Computed values

r2SCAN+rVV10 run on trigonal Ti3Cu3Sb4 (space group No. 156) finished: magnetization M = 0.0 μ_B/atom